Calculated properties

Compound	Space group	System	Theory	Remark	Result
cyclo[CCHCHCHCH] adsorbed on Si-terminated NiSi2(111) precovered with 15.6 Si per nm²	-	1.15 nm² cell	optB88-vdW//rev-vdW-DF2	the same calculation in rev-vdW-DF2 missed its lab check on clean surfaces; the surface itself rearranges; the layer rearranges into a lower form than its reference	energy of formation from CH4(g) and H2(g) 4.86 eV
free-standing TiO2 in the rutile structure (P42/mnm, (110) slab, thickness = 6 cation layers)	-	2×1 cell, bare faces, 1 zinc in place of titanium and 1 oxygen vacancy per 38 Å² cell, dopants in the first cation layer from the surface	one-shot HSE06 on r2SCAN+rVV10 orbitals and geometries	the same calculation in r2SCAN+rVV10 missed its lab check	E_seg (vs. film center, < 0 favorable) -0.252 eV per Zn
α-cristobalite SiO2(101) surface with a single-silanol density of 4.9 nm⁻²	-	reaction O-Sb(OEt)2* + Sb(SiMe3)3 → O-Sb(OEt)(Sb(SiMe3)2)* + SiMe3(OEt) (ligand swap with a co-reactant; following O-H* + Sb(OEt)3 → O-Sb(OEt)2* + EtOH; the grafted Sb is bonded to one O of the surface), cell cross-section 1.63 nm² parallel to the surface	ωB97M-V//r2SCAN+rVV10	not checked against measurements	binding energy before reaction (negative if bound) -0.98 eV; reaction energy from separated reactants to separated products -0.78 eV; reaction energy from separated reactants to separated products, best site found -1.10 eV; reaction energy excluding product desorption (separated reactants to adsorbed products) -0.52 eV
a-In-Zn-O (cation ratio In:Zn = 1:2)	-	O atom (bonded to 1 In and 3 Zn; to 1 In and 4 Zn without the defect; 3.60 Å from the defect) at interstitial H (charge -1; as a hydroxyl; nearest metals Zn at 2.4 Å, Zn at 2.5 Å, Zn at 2.5 Å, Zn at 2.5 Å and In at 3.1 Å)	HSE06 on r2SCAN geometries	such values missed their lab check; a learned potential made the glass; it may ionize in a larger cell; metals trap two of the electrons, and in HSE06 such forms are almost never as stable as charge +1; includes a lasting rearrangement of the glass	¹⁷O NMR quadrupolar coupling parameter C_Q -2.28 MHz
ordered Hf0.5Zr0.5O2	#7	substitutional zinc on the hafnium site, net spin moment: 0 μB for charge 0, 1 μB for charge -1	r2SCAN meta-GGA	one charge is never the lowest (negative U); from an extrapolated curve; such values missed their lab check	reorganisation energy λ for q = 0, starting at the q = -1 equilibrium geometry 1.63 eV; reorganisation energy λ for q = -1, starting at the q = 0 equilibrium geometry 4.05 eV
reaction Rh(EtCp)(cod)* → Rh(EtCp)* + cod* on Rh(111) precovered with 10.2 H per nm²	-	1.57 nm² cell, cod: 1,5-cyclooctadiene	harmonic transition-state theory on RPBE//rev-vdW-DF2	any barrier to entering the layer is left out; DFT didn't follow the whole path; may be too fast, as any rise to the separated fragments isn't counted	log10 of the reactive sticking probability at 300 °C, assuming no blocking by the layer -24.6
1T-hafnium disulfide	#164	interstitial ruthenium	r2SCAN+rVV10 with HSE06 band edges	a lower state may be missing; less sure for a partly filled d or f shell; a charge may not be stable	transition level ε(-/2-) measured from the VBM 1.71 eV; transition level ε(-/2-) measured down from the CBM 0.15 eV
TS of the protolysis PtF6(g) + HCl(g) → PtClF5(g) + HF(g)	-	triplet-state reaction, step 2 out of 2	ωB97X-D3(BJ)	-	r(H–F) for the bond made in the reaction 0.94 Å; bond order (Mayer) of the H–F bond formed on going from reactants to products 0.90
Mg3CdTe4	P-43m	As on Cd's site, an ordered alloy	HSE06 hybrid DFT	spin-orbit coupling matters here, and is left out; the host's gap may be too narrow	transition level ε(+/0) measured from the VBM 1.61 eV; transition level ε(+/0) measured down from the CBM 1.14 eV; transition level ε(0/-) measured from the VBM 1.98 eV; transition level ε(0/-) measured down from the CBM 0.77 eV
clean InN(000-1) with a 2×2 In-adatom reconstruction	-	reaction Al(CH3)3(g) → Al(CH3)2* + CH3* (dissociative adsorption; Al(CH3)2 goes to the N rest atom and CH3 to the In adatom) at an adatom and the nearest rest atom (bare In and bare N), cell cross-section 1.30 nm² parallel to the surface	HSE06-D3(BJ)//r2SCAN+rVV10	r2SCAN+rVV10 missed its lab check on barriers	Ea (relative to the adsorbed state) 0.01 eV; ETS relative to separated reactants -3.28 eV; energy barrier of the reverse step 0.76 eV
Be-doped wurtzite ZnO with Be on 25% of cation sites	-	(0001) film, +1% biaxial strain, one Zn36Be12O48 SQS, lowest-barrier unconstrained switching path found, 48 f.u.	GGA-PBEsol	not checked against measurements	energy barrier for polarization reversal 52.3 meV per formula unit
a Si dangling bond (backed by three Si) near the interface of Al2O3 on Si(001)	-	0.5 Å into the Si from interface 2, the lower (001) face of Si against Al2O3, total charge 0, reaction: Si• + H2 → Si-H + H	HISS	one path at one site in one model; the same calculation in HSE06 missed its lab check	ΔE(∞), reactants and products each at infinite separation 0.99 eV
*SiIOH → *OH + *SiI on the Si-terminated (112) facet of tetragonal-phase MoSi2	-	-	harmonic transition-state theory on optB88-vdW//rev-vdW-DF2	the same calculation in rev-vdW-DF2 missed its lab check on barriers; the surface itself rearranges	lg(k_rev/s⁻¹) at 300 °C, site-normalised, unit coverages 7.3
aqueous cleavage of the Si-O bond of Si(OSiH3)2(SiH3)-OSiH3 (a cluster model of silicon's native oxide) by H3PO4	-	extra explicit waters: 3, etchant: 1 M, mechanism: associative	ωB97M-V/SMD//B3LYP-D4	this method missed its lab check; in ωB97M-V/SMD it lies below a neighboring minimum, so is no barrier from that side	ΔG(TS2, Si–O cleavage + H transfer) vs. separated reactants at 25 °C 71.6 kJ/mol
hexagonal lanthanum oxide	#164	substitutional vanadium on the lanthanum site, net spin moment: 2 μB for charge 0, 3 μB for charge -1	HSE06 hybrid DFT	one vibration describes it poorly; the host also self-traps holes; from an extrapolated curve; such barriers missed their lab check, and real ones can be far lower	hole capture barrier from Marcus theory (initial charge state -1) 0.81 eV
amorphous In-Ga oxide (In:Ga = 1:5)	-	H atom (neighbours Ga at 1.58 Å (which has 4 O); nearest O at 2.60 and 2.62 Å) at an O vacancy with one H 2.1 Å away (charge 0; as H on metal; the missing O was bonded to 3 Ga; the metals nearest to the vacant site are Ga at 1.7 Å, Ga at 2.2 Å, Ga at 2.4 Å, Ga at 3.2 Å and Ga at 3.4 Å)	r2SCAN meta-GGA	not checked against measurements; a learned potential made the glass; this form is never the stable one in HSE06	¹H isotropic hyperfine parameter a 39.1 MHz; smallest-magnitude eigenvalue of the ¹H hyperfine matrix 36.2 MHz; ¹H A-tensor principal value (middle by absolute value) 37.1 MHz; principal value of A(¹H) with the largest magnitude 44.1 MHz
amorphous SiO2 containing one OH for every six silicon atoms (simulated as Si36O75H6)	-	reaction Si-O + HBr → Si-Br + H-O of one molecule with one Si-O bond, attack on Si bonded to 4 O, cleaving one typical 1.59 Å bond to O that bridges 2 Si at 172°	r2SCAN+rVV10	barely checked against measurements; the glass is a bond-switching model; probably about 0.2 eV too low, to judge by coupled cluster on molecules; the attacked bond doesn't fully break	transition-state energy relative to the gas-phase molecule and pristine glass 1.57 eV; activation energy relative to the molecule's lowest-energy state next to the bond 1.11 eV
fluorinated monoclinic HfO2(001), with 7.6 bridging F per nm²	-	C atom (bonded to H and 2 C) of intact adsorbed hexafluoroacetylacetone (enol), coverage 0.95 per nm²	HSE06 ΔSCF on r2SCAN+rVV10 geometries	its lab check passed, but had no case like this; one of several forms of this termination; the surface is metastable, as it has a lower form; at best metastable, as a reacted form is lower	C 1s binding energy (referenced to the vacuum level of the adsorbate-free surface, calibrated to one measured line) 290.12 eV
bare AlN(10-10)	-	F atom (bonded to Al of the surface; the higher in binding energy of 2 such) of reacted MoF6 (split into F4Mo (on Al and N) and 2 × F (on Al)), coverage 1.08 per nm²	HSE06 ΔSCF on r2SCAN+rVV10 geometries	its lab check passed, but had no case like this; other products may be lower	F 1s binding energy (referenced to the vacuum level of the adsorbate-free surface, calibrated to one measured line) 689.10 eV
bilayer of α-In2Se3-type In2S3 (fourfold side down) on α-In2Se3-type In2S3 (fourfold side up) midway between AcBbA BcCaB and AcBbA CaAbC stacking	-	in-plane lattice strained -2% along both axes, site letters run upward, cations lowercase and anions uppercase	rev-vdW-DF2	not checked against measurements; a layer's own planes slip at some shifts, so it may keep its form only by symmetry	E_rel w.r.t. AcBbA BcCaB stacking 17.22 meV per unit cell; vertical separation between the closest atomic planes of neighboring layers 3.102 Å
a-In-Zn-O (cation ratio In:Zn = 1:3)	-	O atom (neighbours Zn at 1.90 Å (which has 3 O), Zn at 2.01 Å (4 O), Zn at 2.02 Å (4 O), Zn at 2.04 Å (4 O); 2.41 Å from the defect) at an O vacancy (charge +2; the missing O was bonded to 4 Zn; nearest metals Zn at 1.9 Å, Zn at 2.1 Å, Zn at 2.4 Å, Zn at 2.9 Å and Zn at 2.9 Å), spectral broadening 1 eV, measured ZnO peak used as the energy calibration standard	LAK with a full core hole on r2SCAN geometries	such values missed their lab check; a learned potential made the glass	oxygen K-edge XAS onset (0.25 Mb cross-section threshold) 531.80 eV; centre of gravity of the oxygen K-edge X-ray absorption spectrum over 528–548 eV 538.58 eV; E_peak (O K-edge XAS, peak 1 of 4) 534.6 eV; O K-edge absorption peak energy (2nd of 4 peaks) 539.8 eV; energy position of peak 3 of 4 in the O K-edge absorption spectrum 542.7 eV; O K-edge XANES peak energy (peak 4 of 4) 547.0 eV
Si-H oxidation of Si(OH)3-H by H2SO5(aq)	-	multi-step oxidation pathway, 3 extra explicit waters, 1 mol L⁻¹ pre-associated etchant	B3LYP-D4/C-PCM	this method missed its lab check	free energy rise between the two structures that determine the ωB97M-V barrier (25 °C) 77.2 kJ/mol
(111) surface of silicon with one Br atop every top-layer Si atom	-	etch step (*Si)3SiBr + Cl(g) → Si-Cl-Si, with the radical bridging the two atoms whose bond has parted (Cl• breaking the Si-Si back bond), simulation cell with a 1.15 nm² cross-section parallel to the surface	RPBE//r2SCAN+rVV10	not checked against measurements; the gas has taken charge in one state, which semilocal DFT tends to put too low; without the halogen atom's spin-orbit coupling	initial-state adsorption energy E_ads (negative values indicate binding) -0.35 eV
hexagonal AlTi2N	#194	vacancy-mediated rhenium diffusion, on the Al sublattice, in a pair with one Al vacancy	r2SCAN meta-GGA	-	QTAIM (Bader) net atomic charge of Re at the saddle point -2.59 e; magnetic moment of Re at the transition state 0 μB; relaxation volume at the saddle point -2.6 Å3; shortest Re-Al interatomic distance at the saddle point 2.53 Å; shortest Re-Ti interatomic distance at the saddle point 2.54 Å
reaction Ti(CH3)2Cp2* → Ti(CH3)Cp2* + CH3* on Si-terminated C54-TiSi2(111) precovered with 3.9 N(CH3)2 per nm²	-	1.82 nm² of surface per periodic cell	RPBE//rev-vdW-DF2	the search may have missed a lower arrangement of the layer; the reactant is unbound in this method, so this means little	reaction barrier measured from the adsorbed reactant 1.44 eV
hydroxylated monoclinic ZrO2(-111), with 4.5 bridging OH per nm²	-	band of the Zr-O stretch of O bonded to Mo and three Zr (mixed with the Mo-O stretch of O bonded to Mo and three Zr; Zr-O stretch of O bonded to Mo and Zr; one mode per cell) at the reacting site after the step O-H* + MoO2Cl2 → O-MoO2Cl* + HCl, 1.3 nm² cell	rev-vdW-DF2	the product may have lower forms	⟨d⟩ of the stretching bonds 2.206 Å
boundary diffusion of Hf along the commensurate (coincidence) Cu(111)/3C-SiC(111) interface, Si termination	-	13:9 supercell match, relative rotation 13.9°, with the strain (-1.4% and -1.4%) applied to SiC	RPBE	the same calculation in r2SCAN missed its lab check; an idealized interface	Ea along [-101], with any defect formation energy included 1.87 eV; Ea along [1-21], with any defect formation energy included 1.87 eV; activation energy in the easiest direction minus the bulk value 0.42 eV; Qgb,min − Q_bulk + E_seg -0.48 eV
amorphous oxide with a metal composition of In:Ga:Zn = 4:1:1	-	O atom (bonded to 3 In; 3.90 Å from the defect) at an O vacancy holding one H (charge -1; as H on metal; the missing O was bonded to 4 In; nearest metals In at 1.8 Å, In at 2.1 Å, In at 2.5 Å, In at 2.5 Å and Ga at 3.4 Å)	HSE06 on r2SCAN geometries	such values missed their lab check; a learned potential made the glass; it may ionize in a larger cell; metals trap two of the electrons, and in HSE06 such forms are almost never as stable as charge +1	¹⁷O NMR quadrupolar coupling parameter C_Q 4.96 MHz
bare NiSi(010), in the setting Pnma, whose b is the shortest axis	-	Al atom (bonded to C and 2 Cl, and to Si of the surface) of intact adsorbed AlMeCl2, coverage 0.89 per nm²	r2SCAN ΔSCF on r2SCAN+rVV10 geometries	not checked against measurements; the thin slab distorts; the surface is metastable, as it has a lower form; at best metastable, as a reacted form is lower	core-level Al 2p3/2 binding-energy shift (relative to Al bonded to C and 2 Cl in gaseous AlMeCl2, after adding the adsorbate-free surface's work function) -3.29 eV; initial-state part of the Al 2p3/2 shift (relative to Al bonded to C and 2 Cl in gaseous AlMeCl2, after adding the adsorbate-free surface's work function) -0.52 eV; final-state (screening) part of the Al 2p3/2 shift (relative to Al bonded to C and 2 Cl in gaseous AlMeCl2, after adding the adsorbate-free surface's work function) -2.77 eV
amorphous In-Ga-Zn oxide (In:Ga:Zn = 5:1:6)	-	O atom (bonded to 4 Zn; 3.23 Å from the defect) at an O vacancy (charge +2; the missing O was bonded to 2 In and 2 Zn; nearest metals Zn at 2.1 Å, In at 2.2 Å, In at 2.6 Å, Zn at 2.8 Å and Zn at 3.1 Å)	r2SCAN meta-GGA	such values missed their lab check; a learned potential made the glass; the sign means little, as η is near 1	¹⁷O NMR quadrupolar coupling parameter C_Q -3.23 MHz; η (EFG) 1
gaseous HfF3(NH3)	-	name: amminetrifluorohafnium	binary-encounter-Bethe (BEB) theory on G0W0 levels//ωB97X-D3(BJ)	not checked against measurements	kiz (Maxwellian, Te = 2 eV) 6.4e-16 m³/s; kiz (Maxwellian, Te = 3 eV) 3.1e-15 m³/s; kiz (Maxwellian, Te = 5 eV) 1.5e-14 m³/s; kiz (Maxwellian, Te = 10 eV) 7e-14 m³/s
O interstitial near the amorphous HfO2/amorphous In2O3 interface	-	located 2.4 Å from interface 1 within a-HfO2, at q = +2 bonded to 1 Hf + 2 O, at q = -2 bonded to 2 Hf + 2 In	r2SCAN meta-GGA	one site in one model; the defect moves or rebonds away from this site; its depth differs with its charge; the same calculation in HSE06 missed its lab check	effective electron correlation energy, U_eff, of the defect in charge state +1 0.61 eV